Calculated properties

When Ba2Ta15O32 [R-3, #148] is calculated with LDA, the calculated band gap is 0.0 eV.
We ran vdW-DF3-opt2 on the (11-20) LiBaP surface [P6_3/mmc, #194] (4.5 Å slab) (remark: doubtful: the gap is so narrow that the bands may be crossed or inverted) and found that its calculated band gap is 0.1 eV.
When the (010) surface of La3In2Ga2 [C2/m] (4.1 Å film) is calculated with HSE06, the calculated band gap is 0.0 eV.
We ran HSE12+SOC on the (010) ordered Sc0.75Ga0.25N surface [C2/m, #12] (7.8 Å slab) and found that its calculated band gap is 2.1 eV.
We ran HSE06 on the (110) TiRh4Al5 surface [P4/mmm, #123] (6.3 Å slab) and found that its calculated band gap is 0.0 eV.
When a thin (110)-oriented layer of MgZrZn2 (thickness ~9 Å, In replacing the outermost Mg atoms) is calculated with HSE06, the calculated band gap is 0.0 eV.
We ran HSE06 on Al2In3NAs3Sb [Cm, #8] and found that its calculated band gap is 0.0 eV.
When the (010) surface of Ga3NPSb [Cm] (5.6 Å film) is calculated with HSE06, the calculated band gap is 1.3 eV.
When the (001) surface of LaNiCu2 [P-1] (6.0 Å film) is calculated with HSE06, the calculated band gap is 0.0 eV.
When Y5Ag [P4/mmm] is calculated with HISS, the calculated band gap is 0.0 eV.
We ran mBJ on AlTaO4 [P2_1, #4] and found that its calculated band gap is 4.3 eV.
When the (010) Si3Ge2Sn surface [Cm, #8] (8.0 Å film with H-terminated surfaces) is calculated with rSCAN, the calculated band gap is 1.3 eV.
When the (100) surface of HfWS4 [P21] (5.6 Å film) is calculated with HSE03, the calculated band gap is 0.0 eV.
When W2SiN [P2, #3] is calculated with HSE06, the calculated band gap is 0.0 eV.
We ran HISS on a thin (10-11)-oriented layer of Mg2LaAs2 (roughly 10 angstroms thick, using the ordered phase's crystallographic axes, outermost arsenic atoms replaced by antimony) and found that its calculated band gap is 0.0 eV.
We ran r²SCAN+rVV10 on the (110) ordered ZrIn0.5Al0.5 surface [P4/mmm, #123] (6.5 Å slab) and found that its calculated band gap is 0.0 eV.